With HSE06, we obtain for TiTaC2 (P-3m1) an electronic DOS in a window of about ±0.4 eV centered on the Fermi energy of 0.200 states/eV per atom.

With PBEsol, we obtain for Au substituting for Al (site 1 of 2) in D022 TaAl3 (I4/mmm) (1 in 27) an electronic DOS in a window of about ±0.4 eV centered on the Fermi energy of 0.249 states/eV per atom.

Calculations on orthorhombic Co$_{2}$Pt (#62) with PBEsol yield an electronic DOS in a window of about ±0.4 eV centered on the Fermi energy of 1.104 states/eV per atom, a spin polarization P close to the Fermi level of -51.78 % and a maximum local spin moment of 1.802 Bohr magnetons.

Calculations on a neutral carbon vacancy (site 2 of 2) in hexagonal Nb$_{2}$CN (#187) (48-atom supercell) with r²SCAN+SOC yield an electronic DOS in a window of about ±0.4 eV centered on the Fermi energy of 0.427 states/eV per atom.

With r2SCAN, we obtain for MnPdCo6 (P-6m2) an electronic DOS in a window of about ±0.4 eV centered on the Fermi energy of 0.809 states/eV per atom, a spin polarization P close to the Fermi level of -66.62 % and a maximum local spin moment of 3.565 Bohr magnetons.

Calculations on neutral antisite gold on the silver sublattice (next to 4 Ag, 6 Au and 2 Sn) in orthorhombic Au$_{5}$Ag$_{6}$Sn (#71) (36-atom supercell) with LDA yield an electronic DOS in a window of about ±0.4 eV centered on the Fermi energy of 0.286 states/eV per atom.

With PBEsol, we obtain for tetragonal MoIr$_{4}$Rh$_{2}$Ga (#123) an electronic DOS in a window of about ±0.4 eV centered on the Fermi energy of 0.651 states/eV per atom, a Voigt–Reuss–Hill shear modulus of 172.3 GPa, a Young's modulus E in the Hill approximation of 437.4 GPa, a single-crystal elastic constant C11 of 580.8 GPa, a single-crystal elastic constant C12 of 134.4 GPa and a single-crystal elastic constant C13 of 231.0 GPa.

With optPBE-vdW, we obtain for tetragonal ZrTi$_{2}$Nb$_{2}$N$_{5}$ (#107) an electronic DOS in a window of about ±0.4 eV centered on the Fermi energy of 0.417 states/eV per atom.

With BEEF-vdW, we obtain for Ge2MnSe4 (R-3m) an electronic DOS in a window of about ±0.4 eV centered on the Fermi energy of 0.379 states/eV per atom, a spin polarization P close to the Fermi level of 45.12 % and a maximum local spin moment of 3.485 Bohr magnetons.

With PBEsol, we obtain for a carbon-on-nitrogen substitution (site 6 of 6) in monoclinic HfTa$_{3}$N$_{6}$ (#11) (1-in-24 replacement) an electronic DOS in a window of about ±0.4 eV centered on the Fermi energy of 0.160 states/eV per atom.

Calculations on a niobium-on-zirconium substitution in cubic ScZrF$_{6}$ (#225) (1-in-4 replacement) with PBEsol yield an electronic DOS in a window of about ±0.4 eV centered on the Fermi energy of 0.590 states/eV per atom.

With r2SCAN, we obtain for Cu substituting for Ag in W4Ag (I4/m) (1 in 5) an electronic DOS in a window of about ±0.4 eV centered on the Fermi energy of 0.720 states/eV per atom.

Calculations on a zinc-on-gallium substitution (next to 1 N) in trigonal Ga$_{2}$Al$_{6}$N$_{7}$P (#156) (doped with 25% zinc) with r2SCAN yield an electronic DOS in a window of about ±0.4 eV centered on the Fermi energy of 0.047 states/eV per atom.

Calculations on orthorhombic UNi$_{2}$As$_{2}$ (#67) with vdW-DF2 yield an electronic DOS in a window of about ±0.4 eV centered on the Fermi energy of 1.190 states/eV per atom, a spin polarization P close to the Fermi level of 59.40 % and a maximum local spin moment of 2.138 Bohr magnetons.

With HISS, we obtain for a manganese-on-copper substitution (site 2 of 2) in hexagonal Y$_{2}$Cu$_{2}$Te (#187) (doped with 5.56% manganese) an electronic DOS in a window of about ±0.4 eV centered on the Fermi energy of 0.444 states/eV per atom, a spin polarization P close to the Fermi level of -13.47 % and a maximum local spin moment of 4.439 Bohr magnetons.

Calculations on a neutral manganese vacancy (next to 2 Co, 1 Fe, 3 Mn and 6 Ni) in monoclinic Mn$_{2}$Fe$_{3}$Co$_{2}$Ni$_{3}$ (#6) (30-atom supercell) with PBEsol (remark: doubtful) yield an electronic DOS in a window of about ±0.4 eV centered on the Fermi energy of 1.296 states/eV per atom, a spin polarization P close to the Fermi level of 4.62 %, a cell spin magnetic moment of 31.41 Bohr magnetons and a maximum local spin moment of 2.571 Bohr magnetons.

With HSE06, we obtain for a neutral oxygen interstitial defect in monoclinic LaZn$_{5}$Ga$_{7}$ (#5) (26-atom supercell) an electronic DOS in a window of about ±0.4 eV centered on the Fermi energy of 0.308 states/eV per atom.

Calculations on a copper-on-palladium substitution (site 3 of 3) in tetragonal Fe$_{6}$CoPd$_{3}$Ni$_{2}$ (#99) (doped with 8.33% copper) with PBEsol yield an electronic DOS in a window of about ±0.4 eV centered on the Fermi energy of 0.865 states/eV per atom, a spin polarization P close to the Fermi level of -52.95 %, a cell spin magnetic moment of 81.69 Bohr magnetons and a maximum local spin moment of 2.872 Bohr magnetons.

Calculations on neutral antisite molybdenum on the titanium sublattice (site 1 of 2) in orthorhombic Ti$_{2}$WMoS$_{8}$ (#25) (24-atom supercell) with LDA yield an electronic DOS in a window of about ±0.4 eV centered on the Fermi energy of 0.539 states/eV per atom.

Calculations on a gold-on-silver substitution (next to 6 Ag and 6 Co) in trigonal Co$_{5}$Ag$_{2}$Cu (#156) (doped with 25% gold) with r2SCAN yield an electronic DOS in a window of about ±0.4 eV centered on the Fermi energy of 0.659 states/eV per atom, a spin polarization P close to the Fermi level of -59.15 %, a cell spin magnetic moment of 18.79 Bohr magnetons and a maximum local spin moment of 2.059 Bohr magnetons.

With HSE06, we obtain for a tungsten-on-molybdenum substitution in tetragonal Nb$_{7}$Mo (#139) (1-in-4 replacement) an electronic DOS in a window of about ±0.4 eV centered on the Fermi energy of 1.073 states/eV per atom.

With AM05, we obtain for O substituting for S in Pd3In2S2 (R-3m) (1 in 8) an electronic DOS in a window of about ±0.4 eV centered on the Fermi energy of 0.445 states/eV per atom.

Calculations on La substituting for Mo in β-MoGe2 (I4/mmm) (1 in 9) with BEEF-vdW yield an electronic DOS in a window of about ±0.4 eV centered on the Fermi energy of 0.361 states/eV per atom.

With GAM, we obtain for monoclinic ScIn$_{2}$Hf$_{4}$N$_{7}$ (#12) an electronic DOS in a window of about ±0.4 eV centered on the Fermi energy of 0.172 states/eV per atom.